First-principles data

Task: estimate the rev-vdW-DF2 result for Al(NMe2)3 adsorbed on bare Ru(0001) (associative (non-dissociative) adsorption at 0.99 nm⁻²).
Answer: closest bonding distance of adsorbate Al to surface Ru 2.59 Å